r2SCAN on HSE06 geometries run on AlN, Cl(N), charge -1, spin 1/2, about Cs symmetry, nucleus: Cl with 4 Al at 2.10 to 2.36 Å, part of the defect, 2.31 Å from the atom with the most spin (remark: the sign means little, as η is near 1) finished: quadrupole coupling eQVzz/h of ³⁵Cl = -1.17 MHz
r2SCAN+rVV10 run on amorphous SiO2 with 4.1 OH per nm², carrying the product of O-H* + RuCpEt(CO)2 → O-Ru(C5H5)(CO)2* + C2H6, reaction Ru(C5H5)(CO)2* + H2 → RuH(C5H5)(CO)2* + H* (with that H on an atom that held the fragment, and then RuC7H6O2 leaves to the gas), 1.45 nm² cell (remark: one patch of a glass that a learned potential made; the precursor's own reaction is doubtful; the slab has a lower form) finished: length of the new H-O bond in the product = 0.99 Å, length of the new Ru-H bond in the product = 1.60 Å
transition-state theory on RPBE with PBEsol's prefactor run on Ir/Ir(111), single adatom at an A-type step with alternating Ir and Mn edge atoms (remark: the same calculation in r2SCAN+rVV10 missed its lab check on barriers; the adatom is metastable, as it's lower once it enters or rearranges the surface; the added element's arrangement is assumed) finished: rate per path of hopping on the terrace (25 °C) = 220000 s⁻¹, rate per path of hopping on the terrace (100 °C) = 6e+06 s⁻¹, rate per path of hopping on the terrace (250 °C) = 2.5e+08 s⁻¹, rate per path of hopping on the terrace (400 °C) = 2e+09 s⁻¹
rev-vdW-DF2 run on D022 Al3Ti [I4/mmm] finished: volume = 15.8 Å³/atom